Calculated properties

At the rev-vdW-DF2 level, the reaction Mo(CH2CHCH2)Cp(CO)2* → Mo(CH2CHCH2)(CO)2* + (Cp)* on Mo(321) (remark: this method missed its lab check; the barrier may be far too high, as the path may not begin at the reactant's lowest pose) shows an activation energy from the adsorbed reactant of 1.05 eV and an apparent activation energy relative to the gas-phase reactant of -4.64 eV.
At the RPBE//rev-vdW-DF2 level, the elementary step CH2CCC* + * → CHCCC* + H* on Ru(0001) shows an activation energy from the adsorbed reactant of 0.72 eV.